r²SCAN gives zeta-Fe2N-type divanadium carbide (600 K) a median mean free path of heat-carrying phonons of 36 nm, a median group velocity v$_g$ of the heat carriers of 3.4 km/s and a median lifetime of heat-carrying phonons of 13 ps.
r²SCAN gives melilite-type Ba$_2$ZnGe$_2$O$_7$ (300 K) a median mean free path of heat-carrying phonons of 43 nm, a median group velocity v$_g$ of the heat carriers of 2.3 km/s and a median lifetime of heat-carrying phonons of 17 ps.
r²SCAN gives Ce$_2$CdO$_2$Se$_2$ (P4$_2$/nmc, No. 137) (300 K) a median mean free path of heat-carrying phonons of 18 nm, a median group velocity v$_g$ of the heat carriers of 2.1 km/s and a median lifetime of heat-carrying phonons of 10 ps.
r2SCAN+U gives La438 (I4/mmm, No. 139) (300 K) a median mean free path of heat-carrying phonons of 12 nm, a median group velocity v$_g$ of the heat carriers of 2.7 km/s and a median lifetime of heat-carrying phonons of 6.1 ps.